inverse spinel Zn2SnO4 in Imma by strained cells' stresses (r2SCAN+rVV10) => longitudinal (P-wave) modulus fed into AMSET 255 GPa
Bi₂Se₂S in Pnma, No. 62 by r2SCAN+rVV10 => average volume per atom 27.0 Å3/atom
CaPtCd₂ in Pnma, No. 62 by r²SCAN => transport spin polarization (negative if minority spins dominate) 0.00 %, lowest plasma frequency ω_p along any direction 3.57 eV, maximum directional plasma frequency ω_p,max 4.39 eV, ρλ product 18.4 10⁻¹⁶ Ω m², ρλ figure of merit along the optimum axis 15.0 10⁻¹⁶ Ω m², (ρλ)_max (worst axis) 20.8 10⁻¹⁶ Ω m²
Na₂ZnSiO₄ in Pc, No. 7 by HSE => magnetic moment 0.00 μB per atom